Calculated properties

[HSE06@PBE] MgSn2O3(010) slab in P21/m, 8.0 Å film: ionization energy = 5.3 eV
[r2SCAN meta-GGA] α-quartz SiO2(0001) slab in P3121, 9.1 Å film: ionization energy = 8.7 eV; vs measured: SiO2 (amorphous): ionisation energy 9.4 eV